With PBEsol (partly with r2SCAN force constants) + T-matrix and Boltzmann transport, we obtain for a nickel substitutional on silicon (NiSi) in 3C-SiC (F4̄3m, #216) (net charge: -1, unpaired electrons: 3, free-carrier scattering omitted) (remark: the same calculation in r2SCAN missed its lab check on dopants that give free carriers; the defect's scattering is probably a little low; leaves out scattering by the defect's spin or reorientation; may not be converged in the phonon mesh; from a small supercell, whose images affect the defect strongly) a defect concentration for a 10% reduction in lattice thermal conductivity at 300 K of 3.9e+18 cm⁻³ and a defect concentration for a 50% reduction in lattice thermal conductivity at 300 K of 8.8e+19 cm⁻³.